Simulation summary

InGaZnO4 (amorphous), O atom (bonded to 1 In, 1 Ga and 2 Zn at 1.87 to 2.12 Å), melt-quench model no. 6, without defects / HSE06 on r2SCAN geometries (remark: such values missed their lab check; a learned potential made the glass) / quadrupole coupling C_Q of ¹⁷O: 3.68 MHz
(101) surface of α-cristobalite SiO2 with 4.9 Q³ silanols/nm², band of the antisymmetric C-H stretch of CH3 bonded to Si (4 modes per cell) at the reacting site after the step O-H* + SiMe3Cl → O-SiMe2Cl* + CH4, slab model with a cell area of 1.6 nm² / r2SCAN+rVV10 (remark: such values missed their lab check in r2SCAN+rVV10; the product may have lower forms) / harmonic wavenumber of the band's lowest mode: 3096 cm-1 / harmonic wavenumber of the band's highest mode: 3120 cm-1